DFT results

Within DFT-HSE06, Sr3Ir7Cu2 (space group R-3m) (at 2.5 GPa) is found to have a calculated band gap of 0.00 eV. Within PET-MAD-S 1.6 (machine-learned potential), Cd<sub>3</sub>NbAu<sub>4</sub> (space group P4/mmm, #123) (lattice parameters set to Mg<sub>3</sub>NbAu<sub>4</sub> values) is found to have a bulk modulus of 150 GPa. chalcopyrite MgGeP<sub>2</sub> (+3% (001) biaxial strain, out-of-plane dimension fixed) was studied in PET-OMat-S (machine-learned potential), where its energy relative to the unstrained cell equals 17.08 meV/atom and its mean in-plane stress, positive in tension equals 3.793 GPa. chalcopyrite MgSiP2 (space group I-42d) (+1% uniaxial strain along [100]) was studied in rSCAN, where its electron effective mass equals 0.35 m_e. Sr3GeO (space group Pnma) (+2.4% uniaxial strain along [010], other dimensions held) was studied in GW (G₀W₀@r2SCAN) (remark: doubtful: the k-mesh, or the interpolation on it, may be too coarse), where its calculated smallest direct gap equals 0.846 eV. Experiment gives Hf (P63/mmc) a density of 13.3 g/cm³ (hcp (A3 type), 293 K, X-ray density) and a = 3.195, c = 5.051 Å (α). Within DFT-r2SCAN, hcp Hf is found to have a density of 13.34 g/cm³, a mean distance to the nearest neighbour of 3.118 Å, a lattice constant a of 3.194 Å, a lattice constant c of 5.027 Å and a shortest distance from Hf to another atom of 3.118 Å. Cd2Zn3Se3Te2 (space group R3m) (at 2 GPa) was studied in DFT-HSE06, where its lattice constant a equals 4.214 Å, its lattice constant c equals 52.17 Å, its density equals 5.668 g/cm³, its mean distance to the nearest neighbour equals 2.550 Å, its shortest distance from Se to its first shell of neighbours equals 2.439 Å and its longest distance from Se to its first shell of neighbours equals 2.628 Å. Mo<sub>2</sub>RhCo (space group P4/mmm, #123) was studied in DFT-r2SCAN, where its volume equals 13.7 Å³/atom. Within BEEF-vdW, ZnSc<sub>2</sub>CSn (space group P4/mmm, #123) is found to have a volume of 17.5 Å³/atom. Within DFT-r2SCAN, CuIrSnSe4 (space group Imma) is found to have a volume of 21.9 Å³/atom. Nb<sub>4</sub>Mn<sub>4</sub>Ru<sub>4</sub>Al<sub>3</sub>Ga (space group P-43m, #215) was studied in revTPSS, where its magnetic moment equals 0.24 μB/atom. Sn<sub>4</sub>Zn<sub>4</sub>Se<sub>7</sub>Te (space group P3m1, #156) was studied in AM05, where its calculated band gap equals 0.00 eV. Within LDA+U, CuAg<sub>2</sub>Se (space group C2/m, #12) is found to have a volume of 16.7 Å³/atom. Within DFT-HSE06, Na<sub>2</sub>InBiCl<sub>6</sub> (space group R3, #146) is found to have a calculated band gap of 3.83 eV. Within MS-B86bl, Ti<sub>4</sub>O<sub>5</sub> (space group I4/m, #87) is found to have a volume of 10.2 Å³/atom. Within DFT-PBEsol, CaCoNiSiGe (space group P4mm, #99) is found to have a formation energy of -0.62 eV/atom. HfZrIr<sub>2</sub>Co<sub>2</sub>In<sub>2</sub> (space group P-4m2, #115) ((001) plane strained biaxially by -1.6%) was studied in DFT-HSE06, where its magnetic moment equals 0.25 μB/atom. ZrNbSi (space group P-62m, #189) was studied in DFT-HSE06, where its lowest optical phonon at the zone centre (negative if imaginary) equals -258.6 cm⁻¹. Cu<sub>2</sub>Ga<sub>2</sub>Se<sub>2</sub>TeS (space group P1, #1) was studied in PET-OMAD-S (machine-learned potential), where its volume equals 21.9 Å³/atom. Within DFT-r2SCAN, Co<sub>4</sub>Ni<sub>2</sub>Pd<sub>3</sub> (space group Immm, #71) is found to have a volume of 12.3 Å³/atom. Within r2SCAN+rVV10, NbVSSe<sub>3</sub> (space group P3m1, #156) (remark: doubtful) is found to have a volume of 20.7 Å³/atom. As measured, unstrained ZnS (4H, P63mc) has a band gap of 3.85 eV. 4H-ZnS ((11-20) plane strained biaxially by -0.5%) was studied in DFT-r2SCAN, where its calculated smallest direct gap equals 2.773 eV. CoPtIr<sub>2</sub>Ge<sub>2</sub>Si<sub>6</sub> (space group Pm, #6) (-3% (001) biaxial strain, out-of-plane dimension fixed) was studied in DFT-HSE06, where its calculated band gap equals 0.00 eV. Ti<sub>2</sub>HfVN<sub>4</sub> (space group R3m, #160) ((0001) plane strained biaxially by +3%) was studied in mBEEF, where its density of states within about 0.2 eV of the Fermi level equals 0.510 states/eV per atom, its energy relative to the unstrained cell equals 26.37 meV/atom and its mean in-plane stress, positive in tension equals 14.87 GPa. Within mTASK, Ca4Al2Ge2AsP (space group Pm) (on the lattice of Sr4Al2Ge2AsP) is found to have an onset of strong absorption (10 per μm) of 1.517 eV, a reflectance at 589 nm of 24.71 %, a refractive index at 589 nm of 2.770, a refractive index at 193 nm of 1.657 and an extinction coefficient at 193 nm of 1.932. Na8Mo2N4SO3 (space group P1) (at 5 GPa) was studied in DFT-HSE06, where its calculated smallest direct gap equals 3.720 eV. Within DFT-PBEsol, GaB<sub>2</sub>NAs<sub>2</sub> (space group P3m1, #156) is found to have an elastic constant C44 of 88.78 GPa, a Poisson's ratio (Hill average) of 0.192, a longitudinal speed of sound in a polycrystal of 7.298 km/s, a transverse speed of sound in a polycrystal of 4.507 km/s and an elastic Debye temperature of 629.5 K. Within DFT-HSE06, K<sub>2</sub>MnCl<sub>4</sub>Br<sub>2</sub> (space group I4/mmm, #139) is found to have a largest spin moment on one atom of 3.126 μB. InGa<sub>2</sub>Sc<sub>3</sub>N<sub>6</sub> (space group Amm2, #38) ((001) plane strained biaxially by +2%) was studied in PET-MAD-S 1.6 (machine-learned potential), where its volume equals 13.0 Å³/atom. Nb<sub>8</sub>Fe (space group Fmmm, #69) was studied in DFT-r2SCAN, where its volume equals 17.1 Å³/atom. TiSOCl6 (space group P-1) (at 2 GPa) was studied in HSEsol, where its calculated smallest direct gap equals 3.534 eV. Within DFT-r2SCAN, Cd<sub>7</sub>BeSeTe<sub>7</sub> (space group R3m, #160) is found to have a formation energy of -0.53 eV/atom.